DFT results

[transition-state theory on optB88-vdW//r2SCAN+rVV10] clean TiN(100), reaction [C5H8N]* + Ru(tmm)(CO)3 → [C5H8N]Ru(tmm)(CO)2* + CO (Ru(tmm)(CO)3 = tricarbonyl(trimethylenemethane)ruthenium) at a full inhibitor layer of pentanenitrile (bound by BuCN → C5H8N* + ½ H2; 2.8 per nm²), cell footprint 1.78 nm², gas pressure set to 10 Pa (remark: not checked against measurements; its electronic state is in doubt; with estimated vibrations): Arrhenius activation energy for reaction from the adsorbed state (250 °C) = 1.85 eV, common logarithm of the forward reaction rate coefficient (per second, from the adsorbed state) at 250 °C = -4.7
[optB88-vdW//r2SCAN+rVV10] a-HfO2 with 6.7 F/nm², reaction F* + HfCl4 → Cl* + HfFCl3, 1.19 nm² surface unit cell (remark: r2SCAN+rVV10 missed its lab check on barriers; includes a rearrangement of the surface; one patch of a glass that a learned potential made; the saddle may be that of another motion; the slab has a lower form): activation barrier relative to the adsorbed state = 0.60 eV